Simulation summary

Calculations on MgZn3S2Se2 (Pm) with LDA yield a calculated band gap of 1.41 eV.